Computed values

r2SCAN with HSE06 band edges gives a Si interstitial in γ-Ca2SiO4 (Pnma, #62) (under the most favorable growth conditions for the defect) (remark: further charges may be stable) a formation energy with Fermi level at valence band top (charge +4) of -8.65 eV, a formation energy with Fermi level at valence band top (charge +3) of -5.50 eV, a formation energy with Fermi level at valence band top (charge +2) of -3.00 eV, a formation energy with Fermi level at valence band top (charge +1) of 0.46 eV and a formation energy with Fermi level at valence band top (charge 0) of 5.16 eV.
r2SCAN with HSE06 band edges predicts that Mg on Sc's site in ScTiSbO6 (P-31c) (in the growth that favours it most) has a formation energy with Fermi level at valence band top (charge 0) of 2.00 eV and a formation energy with Fermi level at valence band top (charge -1) of 2.90 eV.
r2SCAN+rVV10 with HSE06 band edges predicts that substitutional As on the Se site in α-SnSe (under the most favorable growth conditions for the defect) (remark: further charges may be stable) has a formation energy with Fermi level at valence band top (charge 0) of 0.87 eV and a formation energy with Fermi level at valence band top (charge -1) of 0.88 eV.
r2SCAN+rVV10 with HSE06 band edges predicts that Se on the Si site in AgAlSiSe4 (I-4, #82) (under the most favorable growth conditions for the defect) (remark: further charges may be stable) has a formation energy with Fermi level at valence band top (charge +2) of 1.81 eV, a formation energy with Fermi level at valence band top (charge 0) of 1.58 eV, a formation energy with Fermi level at valence band top (charge -1) of 3.22 eV, a formation energy with Fermi level at valence band top (charge -2) of 5.35 eV, a formation energy with Fermi level at valence band top (charge -3) of 8.23 eV and a formation energy with Fermi level at valence band top (charge -4) of 11.31 eV.